Computed values

| crystal | symmetry | functional | lowest zone-center optical phonon frequency (negative if imaginary) [cm⁻¹] |
|---|---|---|---|
| YIr4Ge6 | I-42m | DFT-PBEsol | 78.18 |